r²SCAN+U predicts that orthorhombic lanthanum yttriate in Pnma, orthorhombic has a ΔE_f of -3.85 eV/atom. r²SCAN predicts that MgBe2Te3 in Cc has a ΔE_f of -0.62 eV/atom. r²SCAN gives Mo3B2 in P4/mbm, tetragonal a ΔE_f of -0.40 eV/atom. r²SCAN gives beta-YDS a ΔE_f of -3.50 eV/atom.